First-principles data

harmonic transition-state theory on rev-vdW-DF2 gives TaF5(ads) → TaF4(ads) + F(ads) on Al3Ta(110) (Al termination, H precoverage 17.2 nm⁻²) (surface cell area 1.4 nm²) (remark: this method missed its lab check on clean surfaces' barriers; the surface itself rearranges; the search may have missed a lower arrangement of the layer; may include a further rebuilding of the surface; any barrier to entering the layer is left out; may be too fast, as any rise to the separated fragments isn't counted) a log10 of the reaction probability per collision from the gas (300 °C, if the layer doesn't block it) of 0.0. HSE06 ΔSCF on r2SCAN geometries predicts that Hf on Ga's site next to interstitial H in beta-Ga2O3 [C2/m] (charge 0, on the Ga site with 6 O at 1.94 to 2.07 Å, atom: O with 3 Ga at 1.87 to 1.88 Å, 2.3 Å from the defect) (remark: such values missed their lab check) has a core-level O 1s binding-energy shift (relative to the same site in the perfect crystal) of -0.49 eV and a core-level O 1s binding-energy shift (relative to the mean over O's sites in the perfect crystal) of -0.36 eV. r2SCAN+rVV10 gives perovskite BaTiO3 with 2 In substituting for Ti and 1 O vacancy per 8 formula units (most favorable arrangement found, cell and ions relaxed, space group P1, referred to pseudo-cubic axes a ≤ b ≤ c) (remark: not checked against measurements) a lattice constant a of 4.058 Å, a lattice constant b of 4.058 Å, a lattice constant c of 4.076 Å, a volume per formula unit of 67.11 Å³, a mean bond angle at the anions that join octahedra of 171.8 degrees and a largest deviation of a cell angle from 90° of 0.2 degrees. r2SCAN meta-GGA gives a regular Si-O bond near the SiO2/Si(001) interface (0.5 Å into the Si from interface 1, total charge 0, reaction: Si-O + H2O → Si-OH + H-O) (remark: one path at one site in one model; only H's modes are counted, with one too many at the saddle; not checked against measurements) a zero-point correction to the forward barrier (with hydrogen) of -0.073 eV, a zero-point correction to the forward barrier (with deuterium) of -0.052 eV, a zero-point correction to the reverse barrier (with hydrogen) of -0.068 eV, a zero-point correction to the reverse barrier (with deuterium) of -0.048 eV, a zero-point correction to the reaction energy (with hydrogen) of -0.005 eV and a zero-point correction to the reaction energy (with deuterium) of -0.004 eV. HSE06 hybrid DFT gives Vac_La in rhombohedral lanthanum aluminate (total spin moment of 1 μB in the -2 charge state and 0 μB in the -3 charge state) (remark: such values missed their lab check) an effective phonon energy (charge -2, along the -2/-3 configuration coordinate) of 19 meV, a relaxation energy (charge -3, from the geometry of charge -2) of 1.29 eV, a Huang Rhys factor (charge -3, from the geometry of charge -2) of 49, an effective phonon energy (charge -3, along the -2/-3 configuration coordinate) of 22 meV and an emission width at 0 K (electron capture at charge -2) of 0.50 eV. PBE0-D3(BJ)/SMD//B3LYP-D4 with no outer waters predicts that the aqueous conversion of [La(SO4)(H2O)8]⁺ (capped square antiprismatic, singlet, ligand bound by 1 sulfuryl O) to [La(SO4)(H2O)7]⁺ (capped square antiprismatic, singlet, ligand bound by 2 sulfuryl O) (balanced by liquid water; ligand, in any protonation state: sulfate) (remark: not checked against measurements) has a standard Gibbs energy change at 25 °C of -12.7 kJ/mol. HSE06 hybrid DFT gives F on O's site next to Hf on Zr's site in monoclinic ZrO2 [P21/c] (charge 0, spin 1/2, on the O site with 3 Zr at a mean 2.09 Å, about C1 symmetry, nucleus: Zr with 7 O at 2.07 to 2.26 Å, 3.39 Å from the atom with the most spin) (remark: hardly checked against measurements for such a metal; much of the isotropic part may be the PAW potential's error; the isotropic part is numerically unsure by about 3 MHz; the orbital term is left out, and may be large; the isotropic part lacks core polarization) an isotropic ⁹¹Zr hyperfine coupling a of -6.30 MHz. LAK on r2SCAN geometries predicts that an H atom (neighbours Zn at 1.54 Å (which has 3 O), In at 2.31 Å (6 O); nearest O at 2.47 and 2.55 Å) at an O vacancy with one H 4.1 Å away (charge 0; as H on metal; the missing O was bonded to 2 In and 1 Zn; the metals nearest to the vacant site are In at 1.8 Å, In at 1.9 Å, Zn at 2.2 Å, Zn at 2.5 Å and In at 3.5 Å) in a-InGaZnO4 (low density, 5.24 g/cc) (remark: a learned potential made the glass; this form is never the stable one in HSE06) has a net s spin on the atom (in its PAW sphere) of 0.002 electrons.